Calculated properties

| compound | symmetry | functional | result |
|---|---|---|---|
| Sr3Sc(BO3)3 | R-3, #148 | GW (G0W0@r2SCAN) | theoretical direct gap Eg^dir 8.23 eV; quasiparticle weight at the valence band maximum 0.79; spectral weight of the quasiparticle peak at the CBM 0.81; theoretical band gap with SOC 8.17 eV; theoretical direct gap Eg,dir with spin-orbit coupling included 8.23 eV |
| KSeCN | P21/c | HSE06 | theoretical direct gap Eg^dir 4.95 eV; theoretical band gap with SOC 4.91 eV |